moncheite (platinum ditelluride) was studied in PBEsol, where its density of states within about 0.2 eV of the Fermi energy equals 0.437 states/eV per atom.

LiNaTe₂ [#194] was studied in LDA, where its density of states within about 0.2 eV of the Fermi energy equals 0.151 states/eV per atom.

YPb2Ge2 [P-3m1] was studied in r2SCAN, where its density of states within about 0.2 eV of the Fermi energy equals 0.340 states/eV per atom.

YCo3B2 [P6/mmm] was studied in PBE, where its density of states within about 0.2 eV of the Fermi energy equals 0.556 states/eV per atom.